{"compound": "amorphous InGaZnO4 of low density (4.75 g/cm³)", "system": "O atom (bonded to 2 Ga and 1 Zn; 3.09 Å from the defect) at interstitial H (charge -1; as H on metal; nearest metals In at 1.8 Å, Ga at 2.7 Å, Zn at 2.8 Å, Ga at 3.1 Å and In at 3.3 Å)", "method": "DFT-r2SCAN", "remark": "such values missed their lab check; a learned potential made the glass; usually not the lowest form at this charge", "quadrupole coupling C_Q of ¹⁷O [MHz]": 4.17, "field-gradient asymmetry η": 0.87}